RPBE//r2SCAN+rVV10 run on α-cristobalite SiO2(101) slab with 4.9 single Si–OH groups per square nanometer of surface, reaction O-SiH2(NHtBu)* + HCOOH → O-SiH2(O2CH)* + tBuNH2 (co-reactant's ligand exchange; following O-H* + SiH2(NHtBu)2 → O-SiH2(NHtBu)* + tBuNH2; the grafted Si is bonded to one O of the surface), 1.63 nm² supercell (remark: not checked against measurements) finished: E(pre-reaction complex) − E(surface) − E(gas-phase reactant) = -0.18 eV, net energy change from isolated reactants to isolated products = -0.34 eV, overall reaction energy at the most favourable site found (isolated reactants → isolated products) = -0.39 eV